## tetragonal BaRh2GaAs [I4mm], Sn substituting for Ga, sublattice concentration 1/5
hybrid DFT (HSE06) results
DOS near EF (about ±0.4 eV): 0.250 states/eV per atom

## Ca2Zn4Ga3Si [P-4m2], neutral Zn vacancy (site 3 of 3), 30-atom cell, from the pure elements
DFT (r2SCAN) results
formation enthalpy: 0.35 eV

## Hf3ZrNi4Ga2BiSb [C2]
hybrid DFT (HSE06) results
V/N: 17.9 Å^3/atom

## trigonal ordered Cs0.5Rb0.5Cd0.5Hg0.5Sb [P3m1], In substituting for Hg, sublattice concentration 1/4
SCAN+rVV10 results
remark: doubtful: the moment doesn't fit the electron count, so bands are partly filled on this k-mesh
calculated occupied-unoccupied gap: 0.000 eV

## ZrTi2Pd3GeSi2 [Cm]
hybrid DFT (HSE06) results
remark: doubtful: it includes the strain energy of another functional's geometry
mixing energy relative to Ti3Pd3GeSi2 and Zr3Pd3GeSi2 in the Imm2 structure: 12.14 meV/atom

## Nb4AlC3 [P63/mmc], Fe substituting for Al, 16.7% Fe
DFT (r2SCAN) results
a-axis length: 3.141 angstrom
c-axis lattice parameter: 24.27 angstrom
⟨d⟩ from the doped site to its 12 NNs: 3.010 angstrom
relative change in mean atomic volume: -0.150 %

## triclinic La2W2O9 [P-1], Ta substituting for W (5-fold site), sublattice concentration 1/4
optPBE-vdW results
total magnetic moment per cell: 0.999 Bohr magnetons
maximum atom-resolved spin moment: 0.402 Bohr magnetons

## MoIr3 [P63/mmc], (10-10) surface, 9.5 Å film
DFT (r2SCAN) results
surface formation energy: 3.01 J m-2

## HfCrP, (001) film, about 8 Å thick, with Nb for the outermost Hf
DFT-PBEsol results
remark: doubtful
calculated band-gap energy: 0.00 eV

## monoclinic V7W2Mo2 (001) [C2/m], slab thickness = 5.7 Å
optPBE-vdW results
workfunction: 4.06 eV

## rhombohedral Ba3SiS4O [R3m]
r2SCAN+D3(BJ) results
formation energy per atom: -2.25 eV per atom

## monoclinic Y2Rh2Zn (100) [C2/c], slab thickness = 4.8 Å
hybrid DFT (HSE06) results
workfunction: 2.92 eV

## monoclinic Pt7PdGe3Si5 [Pm], neutral Pt vacancy (next to 4 Ge, 4 Pt and 2 Si), 32-atom supercell, elemental reference states
DFT-PBEsol results
formation enthalpy: 1.14 eV

## hexagonal Mn3Ni [P6_3/mmc]
PET-OMat-S (machine-learned potential) results
elastic stiffness coefficient c44: 108.0 GPa
Poisson's ratio (Voigt–Reuss–Hill average): 0.112
longitudinal acoustic velocity (polycrystalline average): 5.548 km/s
polycrystalline shear wave velocity: 3.666 km/s
Debye temperature (elastic): 542.3 K

## tetragonal CaAu4Al8Si [P4mm]
AM05 results
DOS near EF (about ±0.4 eV): 0.277 states/eV per atom

## Nb2FeGa3 [P63/mmc], Ru substituting for Fe, 1 in 6
DFT-PBEsol results
DOS near EF (about ±0.4 eV): 0.648 states/eV per atom
DOS spin polarization near EF: -9.21 %
total magnetic moment per cell: 6.418 Bohr magnetons
maximum atom-resolved spin moment: 1.209 Bohr magnetons